formula	case	functional	remark	Δμ_spin of the ferromagnetic slab (coated − uncoated) [μB per molecule]
bare Co(0001) substrate	ordered monolayer of the thiol C2H6S (R-SH → RS* + ½ H2, R = ethyl), grafting density 3.81 molecules/nm², 1 per simulation cell	optB88-vdW on rev-vdW-DF2 geometries	not checked against measurements; uncertain by about 0.2 μB	-0.6